formula	space group	case	functional	remark	result
transition state of the gas-phase silylation Cu(P(CH3)3)(acac) + Si2H6 → Cu(P(CH3)3)(SiH3) + SiH3OC(CH3)(CHC(CH3)(O))	-	singlet path; acac: acetylacetonate	ωB97X-D3(BJ)	-	absolute value of the imaginary frequency 172 cm⁻¹; r_Cu–Si (extra reactant–reactant bond) 2.52 Å; order of the additional copper-silicon bond between the two reacting species from Mayer analysis 0.33; sum of Hirshfeld charges on the atoms of the first reactant 0.35 e
dissociation of adsorbed CH2C(CH2)NCHCHN into adsorbed CH2C(CH2)N and CHCHN on the Al-terminated NiAl(100) surface	-	-	harmonic transition-state theory on rev-vdW-DF2	this method missed its lab check on barriers	base-10 logarithm of the forward reaction rate constant in s⁻¹ at 200 °C 1.1; base-10 logarithm of the forward reaction rate constant in s⁻¹ at 300 °C 3.3; base-10 logarithm of the forward reaction rate constant in s⁻¹ at 400 °C 4.9; log10 of the reverse reaction rate per site in s⁻¹ at unit coverages and 300 °C -11.0
CoSi2	Fm-3m, No. 225	Re at an interstitial site	PBEsol on r2SCAN geometries	not checked against measurements	E_sol(Re) vs. bulk Re 0.44 eV
Ta vacancy in a stack of amorphous SiO2 between TaN(001) electrodes with 4.0 more O per nm²	-	site in the electrode's interface layer (interface 1), CN(N) = 5, CN(O) = 1, 8.0×10¹³ cm⁻²	GGA-PBEsol	one site in one model; includes another atom's leaving its site; not checked against measurements	formation energy at the electrode's Fermi level (against bcc Ta) 0.37 eV
GaN	-	Ca at the Ga position adjacent to a Ga interstitial, charge 0, atom: N with 3 Ga at 1.89 Å and 1 Ca at 2.21 Å, 2.2 Å from the defect	r²SCAN	-	net Bader charge on N in the ground state -1.67 e; shift in the QTAIM atomic charge of N from its value in the defect-free crystal -0.06 e
isolated Fe adatom at the B-type step (triangular microfacet) on Ag(111)	-	-	GGA-PBEsol	-	adsorption energy difference between the foot of the step and the terrace (step minus terrace, negative if the step is favored) -0.765 eV
initially bare monoclinic WO3(001), after adsorbing 2.8 HBr per nm²	-	1.08 nm² cell	r2SCAN+rVV10	-	broken back-bond count per simulation cell 0
oxygen vacancy near the interface of (110)-oriented GaAs with HfO2	-	2.0 Å into the amorphous HfO2 from interface 1, the upper (110) face of GaAs against HfO2, at a site bonded to 3 Hf, Fermi level at the VBM of GaAs, against O2 molecules	HISS	one site in one model; a lower structure may be missing; not checked against measurements	formation energy (q = +2) 5.66 eV
Si adsorbed on free-standing monolayer 1T-SnS2	-	-	dielectric-dependent range-separated hybrid r2SCAN	the adatom has sunk in, nearly as a split interstitial; the same atoms are lower as another defect; a charge is only barely stable; such values missed their lab check	(-1/-2) thermodynamic transition level above the valence band edge 3.47 eV; (-1/-2) thermodynamic transition level below the conduction band edge 0.12 eV; charge-state transition energy E(-1/-2) on the absolute vacuum scale -4.56 eV
amorphous oxide with a metal composition of In:Ga:Zn = 2:3:1	-	O atom (bonded to 1 In and 2 Ga; 3.79 Å from the defect) at interstitial H (charge -1; as H on metal; nearest metals Ga at 1.5 Å, Ga at 2.5 Å, Ga at 2.7 Å, In at 2.9 Å and In at 3.2 Å)	LAK on r2SCAN geometries	such values missed their lab check; a learned potential made the glass; usually not the lowest form at this charge	oxygen-17 quadrupolar coupling C_Q 5.88 MHz
h-BN	P63/mmc	N on B's site next to O on N's site, at the measured lattice, charge 0, spin 1/2, about Cs symmetry, nucleus: O with 2 B at 1.37 Å, part of the defect, 2.3 Å from the atom with the most spin	r2SCAN on HSE06 geometries	-	¹⁷O quadrupolar coupling constant CQ 5.88 MHz; net spin within the atom's Voronoi cell 0.026 electrons
the reaction Si3H8* → SiH3SiH2* + SiH3* on Si-terminated MnP-type RhSi(011) (axes b < a < c) precovered with 12.6 Si per nm²	-	1.58 nm² cell	rev-vdW-DF2	the search may have missed a lower arrangement of the layer	Si–Si separation in the transition state of the bond undergoing scission 2.59 Å; imaginary frequency of the transition state (magnitude, rigid slab) 254 cm⁻¹; Bader charge on the adsorbate in the transition state (net) 0.01 e; ZPE correction to the forward barrier -0.07 eV
interstitial O near the interface of HfO2/SiO2 on Si(110)	-	1.1 Å into the amorphous SiO2 from interface 1, the upper (110) face of Si against SiO2, bonded to 2 Si at charge 0, bonded to 2 Si at charge -2, Fermi level at the VBM of Si, against O2 molecules	HISS	one site in one model; its rebonding leaves an atom further out short of a bond; not checked against measurements	formation energy (q = -1) 0.83 eV; formation energy (q = -2) 1.70 eV
HfZrO4	Pc, No. 7	Ta at the Hf position adjacent to Y at the Zr position, polar orthorhombic phase, Hf and Zr in alternate (001) planes, charge +1, spin 1/2, about C1 symmetry, nucleus: Hf with 7 O at 2.09 to 2.26 Å, 2.11 Å from the atom with the most spin	HSE06	a lower, rearranged state exists	net spin within the atom's Voronoi cell -0.011 electrons; l = 0 projected spin population in the atom's PAW sphere -0.001 electrons; local p-channel spin population (PAW-sphere projection) -0.001 electrons; integrated d spin density inside the atomic PAW sphere -0.011 electrons
amorphous oxide with a metal composition of In:Ga:Zn = 5:1:3	-	In atom (bonded to 5 O and 1 H; to 6 O without the defect; 2.24 Å from the defect) at an O vacancy holding one H (charge +1; as H on metal; the missing O was bonded to 3 In and 1 Zn; nearest metals Zn at 1.9 Å, In at 2.1 Å, In at 2.2 Å, In at 2.8 Å and Zn at 3.0 Å)	LAK on r2SCAN geometries	such values missed their lab check, which had only other elements; a learned potential made the glass	¹¹⁵In quadrupole coupling C_Q (eQV_zz/h) 159 MHz
unbroken Si-O bond near the HfO2/SiO2/Si0.75Ge0.25(001) interface (Si0.75Ge0.25 strained to Si)	-	1.7 Å into the amorphous SiO2 from interface 1, the upper (001) face of Si0.75Ge0.25 against SiO2, total charge 0, reaction: among the atoms of Si-O + H2O, a step that breaks Hf-O and O-H and forms O-H and Si-O	RPBE	one path at one site in one model; an end point may not be fully relaxed; not checked against measurements	energy of the reaction-path starting point relative to the neutral site and H2O at infinite separation -0.98 eV; ΔEFS vs. neutral site + H2O(g) 1.35 eV
Mo(NH3)P(PF3)_ads → MoP(PF3)_ads + NH3_ads on Mo2N(001) (β phase, Mo/N surface termination)	-	-	harmonic transition-state theory on rev-vdW-DF2	this method missed its lab check on barriers	base-10 logarithm of the forward reaction rate constant in s⁻¹ at 200 °C 6.4; base-10 logarithm of the forward reaction rate constant in s⁻¹ at 300 °C 7.7; base-10 logarithm of the forward reaction rate constant in s⁻¹ at 400 °C 8.6
the gas-phase reaction W(CO)5(NCMe) → W(CO)5 + MeCN	-	NCMe: acetonitrile	a collision-limit estimate on ωB97M(2)//PBE0-D3(BJ)	not checked against measurements	log10 of the upper limit to the high-pressure-limit rate constant (s⁻¹) at 200 °C 1.1; log10 of the upper limit to the high-pressure-limit rate constant (s⁻¹) at 300 °C 4.0; log10 of the upper limit to the high-pressure-limit rate constant (s⁻¹) at 400 °C 6.1
an extra Pt atom in hydrogenated amorphous silicon carbonitride (SiCN:H) with 39% H	-	charge +3, Fermi level at mid-gap, mean over cells' lowest sites	r2SCAN+rVV10 on r2SCAN geometries	not checked against measurements; the glass is a bond-switching model; charge or spin leaves the guest in some cells; the glass settled further in some cells	E_sol vs. bulk Pt 6.91 eV; insertion energy relative to an isolated Pt atom 0.80 eV
cubic In2O3	-	Na at the In position, In site surrounded by 6 O atoms averaging 2.19 Å away, m_tot(q = +1) = 1 μB, m_tot(q = 0) = 0 μB	HSE06	the same atoms are lower as another defect; from an extrapolated curve; such values missed their lab check	relaxation energy in charge state +1, from the equilibrium geometry of charge state 0 0.86 eV; Huang–Rhys factor in charge state +1, starting from the geometry of charge state 0 28
otherwise clean GaAs(111)A-2×2	-	reaction AsH2C(CH3)3(g) + Cl* → AsHC(CH3)3* + HCl(g) (exchange with a surface group; the molecule's H atom bonds to the surface group's Cl atom, and the rest of the molecule stays on the surface) at a surface Ga atom, neighbouring As site occupied by H, cell area 1.66 nm²	r2SCAN+rVV10	-	d(H–Cl) at the TS (bond formed) 1.33 Å; transition-state interatomic distance of the As–H bond broken in the reaction 2.37 Å; transition-state interatomic distance of the Ga–Cl bond broken in the reaction 3.51 Å; lower bound on the imaginary frequency of the transition state 21 cm⁻¹
amorphous oxide with a metal composition of In:Ga:Zn = 1:3:6	-	Ga atom (bonded to 4 O at 1.82 to 1.89 Å), pristine structure from quench run 8	r2SCAN with semicore states	such values missed their lab check; a learned potential made the glass	C_Q(⁷¹Ga) -10.1 MHz
gaseous PMe2(NHMe)	-	name: dimethyl(methylamino)phosphine	binary-encounter-Bethe (BEB) theory on G0W0 levels//ωB97X-D3(BJ)	not checked against measurements	position of the maximum in the electron ionisation cross-section 69 eV
pristine p(2×2)-reconstructed Ge(100) with buckled dimers	-	N atom (in C6H18N3Sn; bonded to 2 C and Sn, and to Ge of the surface; one of 2 alike) of reacted Sn(NMe2)4 (split into C6H18N3Sn (on Ge) and C2H6N (on Ge)), surface coverage 0.78 nm⁻²	r2SCAN ΔSCF on r2SCAN+rVV10 geometries	not checked against measurements; other products may be lower	ΔBE(N 1s) relative to N bound to 2 C and Sn in TDMASn vapor 0.23 eV; initial-state N 1s CLS (ref.: N bonded to 2 C and Sn in gas-phase Sn(NMe2)4) 2.22 eV; core-hole screening contribution to the nitrogen 1s shift relative to N bonded to 2 C and Sn in gaseous Sn(NMe2)4 -1.99 eV
MgZn3Se4	P-43m, No. 215	Ar at an interstitial site, ordered phase of the alloy	r2SCAN with HSE06 band edges	the carriers may be the host's own; a lower state may be missing; the guest may have taken a host atom's site; the host's gap may be too narrow	(+2/0) thermodynamic transition level above the valence band edge 0.69 eV; (+2/0) thermodynamic transition level below the conduction band edge 1.95 eV
H2O(ads) on RuAl(110) with Al/Ru termination	-	-	detailed balance with unit sticking on r2SCAN+rVV10//rev-vdW-DF2	the same calculation in rev-vdW-DF2 missed its lab check on binding energies; the slab's lower magnetic state isn't used	base-10 logarithm of the desorption rate constant in s⁻¹ at 200 °C 8.5; base-10 logarithm of the desorption rate constant in s⁻¹ at 300 °C 9.5; base-10 logarithm of the desorption rate constant in s⁻¹ at 400 °C 10.2
Al(CH3O)I* dissociation to Al(CH3O)* + I* on the (110) face of Al-terminated D0₂₃ (ZrAl3-type) ZrAl3	-	-	harmonic transition-state theory on rev-vdW-DF2	this method missed its lab check on barriers	base-10 logarithm of the forward reaction rate constant in s⁻¹ at 200 °C 7.8; base-10 logarithm of the forward reaction rate constant in s⁻¹ at 300 °C 8.6; base-10 logarithm of the forward reaction rate constant in s⁻¹ at 400 °C 9.2; log10 of the reverse reaction rate per site in s⁻¹ at unit coverages and 300 °C 11.6
one In adatom on a θ-TaN(0001) slab whose next N layer is wholly NH	-	adsorption only, no surface reaction	GGA-PBEsol	the same calculation in r2SCAN+rVV10 missed its lab check; an idealized termination	energy gain on adsorption of an isolated atom, E(slab) + E(free atom) − E(adatom/slab) 2.01 eV
the aqueous cleavage of the Si-N bond of Si(OSiH3)3-NHSiH3 (a cluster model of silicon oxynitride) by HF with H3PO4	-	3 further explicit waters, etchant at 1 mol/L, its parts already together, associative path	ωB97M-V/SMD//B3LYP-D4	this method missed its lab check	electronic energy of the reactant complex relative to the isolated reactants -31.8 kJ/mol; electronic energy of the first transition state (Si–F bond formation with 2 hydrogen transfers) with respect to the isolated reactants -21.6 kJ/mol; adduct-intermediate electronic energy measured from the reactants at infinite separation -80.7 kJ/mol; electronic energy of the second saddle point (Si-N breaking) relative to the separated-reactant asymptote -59.7 kJ/mol; electronic energy change from the isolated reactants to the product complex -98.4 kJ/mol
gas-phase ligand exchange Ir(hfac)(CO)2 + SiH2Cl2 → IrCl(CO)2 + SiH2ClOC(CF3)(CHC(CF3)(O))	-	hfac: hexafluoroacetylacetonate	ωB97M-V//ωB97X-D3(BJ)	-	Eckart transmission coefficient for the highest-energy transition state at 100 °C 1; Eckart transmission coefficient for the highest-energy transition state at 200 °C 1; Eckart transmission coefficient for the highest-energy transition state at 300 °C 1; Eckart transmission coefficient for the highest-energy transition state at 400 °C 1
interstitial O near the interface of Al2O3 on GaN(0001)	-	5.1 Å into the amorphous Al2O3 from interface 2, the N face, (000-1), of GaN against Al2O3, bonded to 2 Al + 1 O at charge 0, bonded to 3 Al at charge -2, Fermi level at the VBM of GaN, against O2 molecules	HSE06	one site in one model; not checked against measurements	formation energy (q = 0) 0.59 eV; formation energy (q = -2) 3.07 eV
bare monoclinic HfO2(001)	-	etch step *HfBr2 + HBr(g) → *HfBr2-Br + H (on 1 O), where Br is shared with Hf (HBr splitting its H-Br bond; once the site has reacted with 2 HBr), 1.06 nm² cell	ωB97M-V//r2SCAN+rVV10	not checked against measurements; the surface is metastable, as it has a lower form	intrinsic activation energy (relative to the adsorbed reactant) 0.10 eV; saddle-point energy relative to the separated reactants -0.20 eV; max_(i<j) (Ej − Ei) along the reaction path 0.10 eV